Calculated properties

film of Pt₃Te₄ (0001) on PtS (101)
functional: r²SCAN+rVV10
remark: this method failed a lab check: work of separation
separation work: 0.77 J/m2